Calculated properties

At the PBE0-D3(BJ)//ωB97X-D3(BJ) level, the gas-phase electron-impact dissociative ionization e + LaCl2I → LaCl2⁺ + I + 2e (remark: not checked against measurements; includes a large, rough spin-orbit shift) shows a minimum energy thermochemically required for the reaction at 0 K of 9.77 eV. According to r2SCAN + transition-state theory, oxygen vacancy (V_O) in amorphous indium gallium zinc oxide with In:Ga:Zn = 1:4:1 (average of all samples) (remark: a learned potential made the glass; not checked against measurements) has a lg(D / cm² s⁻¹) at 100 °C for q = +2 of -20.3, a lg(D / cm² s⁻¹) at 200 °C for q = +2 of -16.4, a lg(D / cm² s⁻¹) at 300 °C for q = +2 of -13.9 and a lg(D / cm² s⁻¹) at 400 °C for q = +2 of -12.1. According to HSE06, Ag_{i} in quartz (SiO2) (P3221) (M_tot = 1 μ_B at q = 0, M_tot = 0 μ_B at q = -1, metastable state at q = -1) (remark: one charge is never the lowest (negative U)) has a ΔQ in the one-dimensional configuration coordinate diagram (0/-1) of 2.76 amu^½ Å and a max. atomic displacement, 0/-1 of 0.26 Å. At the HSE06 ΔSCF level, a Si atom (bonded to 3 O at 1.68 to 1.70 Å and 1 Hf at 2.75 Å; 1.8 Å from the defect's centre; 0.7 Å into the amorphous SiO2 from the interface) at an O vacancy (charge -1; spin moment 1 μB; 0.5 Å into the monoclinic HfO2 from the interface) in a stack of monoclinic HfO2(001) film on an amorphous SiO2 substrate (remark: atoms' shifts narrowly missed their lab check; one small model of the interface; the mean of any spin-split line; the frozen core made Si's shifts 12% too large in test molecules) shows a Si 2p CLS vs. mean BE inside defect-free a-SiO2 of -2.61 eV. According to DD-PBE0, O2 as a molecular interstitial in an amorphous oxide with cation composition In:Ga = 1:2 (located by a void, where at net charge 0 it sits as triplet molecular O2, one end forming a 2.26 Å Ga–O bond and the other O free of metal bonds) (remark: a learned potential made the glass; not checked against measurements, and a related check on crystals missed; one site in one model) has a (-2/0) thermodynamic transition level below the conduction band edge of 1.28 eV, a (-1/0) thermodynamic transition level below the conduction band edge of 1.70 eV and a (-2/-1) thermodynamic transition level below the conduction band edge of 0.86 eV. According to ωB97M(2)//PBE0-D3(BJ), the gas-phase reaction SiH3(NSi2H6) → SiH2 + disilazane (NSi2H6: disilylamido) (remark: not checked against measurements) has a reaction enthalpy change, ΔH_rxn (298 K) of 285.5 kJ/mol. According to LAK on r2SCAN geometries, an H atom (neighbours Ga at 1.60 Å (which has 3 O), Ga at 2.00 Å (3 O); nearest O at 2.62 and 2.83 Å) at an O vacancy holding one H (charge 0; as H on metal; the missing O was bonded to 3 Ga; nearest metals Ga at 1.6 Å, Ga at 2.1 Å, Ga at 2.1 Å, Zn at 3.4 Å and Ga at 3.5 Å) in amorphous Ga-Zn oxide (Ga:Zn = 2:1) (remark: a learned potential made the glass; this form is never the stable one in HSE06) has a local s spin magnetization inside the PAW sphere of 0.016 electrons. According to RPBE, off-center Cl on the Al site in Sc-Al compound ScAl (Pm-3m) (remark: not checked against measurements) has a defect formation energy relative to the lowest-energy Cl site at the Sc-rich limit where a native defect becomes spontaneous of 0.00 eV, a defect formation energy relative to the lowest-energy Cl site at the Al-rich limit where a native defect becomes spontaneous of 0.15 eV and a defect formation energy relative to the lowest-energy Cl site, with chemical potentials halfway between their extremes of 0.00 eV.